Task: estimate the HSE06 hybrid DFT result for a (100)-oriented surface of tetragonal silver tantalate (slab thickness = 11.0 Å).
Answer: surface formation energy 0.86 J m⁻²

Task: estimate the r²SCAN+rVV10 result for v(Ti)× (site 6 of 6) in Ni1 Pt1 Si8 Ti6 [#6] (supercell size: 32 atoms, reference: pure elements).
Answer: E_form 2.08 eV

Q: What does r2SCAN meta-GGA give for Nb2 O8 Ta1 V1 [#44] (remark: not the ground state)?
A: The heat of formation is -2.84 eV/atom.

Q: What does GGA-PBEsol give for Se(i)× in Mn1 Se4 Sn1 Zn1 [#74] (supercell size: 28 atoms, reference: pure elements)?
A: The E_form is 1.49 eV.